1. Ca4FeAl5Si6O24(OH)2 (space group Pm): r2SCAN+U 3d-projected electron count per Fe site in the occupied bands 5.6, iron 3d band centre (filled states only, valence band top at zero) -5.67 eV, 3p-projected electron count per Al site in the occupied bands 0.7, aluminum 3p band centre (filled states only, valence band top at zero) -4.49 eV, 1s-projected electron count per H site in the occupied bands 0.4, hydrogen 1s band centre (filled states only, valence band top at zero) -6.57 eV
2. NbRuTe2 (space group P21/c): r2SCAN+rVV10 4d-projected electron count per Ru site in the occupied bands 7.3, occupied Ru 4d band center relative to the Fermi level -2.85 eV, 4d-projected electron count per Nb site in the occupied bands 4.2, occupied Nb 4d band center relative to the Fermi level -2.64 eV, 5s-projected electron count per Te site in the occupied bands 1.8, occupied Te 5s band center relative to the Fermi level -11.75 eV
3. PtGa (space group P63/mmc): r2SCAN 5d-projected electron count per Pt site in the occupied bands 9.0, occupied Pt 5d band center relative to the Fermi level -3.69 eV, 4s-projected electron count per Ga site in the occupied bands 1.2, occupied Ga 4s band center relative to the Fermi level -6.76 eV, 4p-projected electron count per Ga site in the occupied bands 1.9, occupied Ga 4p band center relative to the Fermi level -4.12 eV
4. La5ZnGa4 (space group P4/mmm): r2SCAN 5d-projected electron count per La site in the occupied bands 2.3, occupied La 5d band center relative to the Fermi level -1.80 eV, 4f-projected electron count per La site in the occupied bands 0.2, occupied La 4f band center relative to the Fermi level -0.93 eV, 3d-projected electron count per Zn site in the occupied bands 9.9, occupied Zn 3d band center relative to the Fermi level -7.17 eV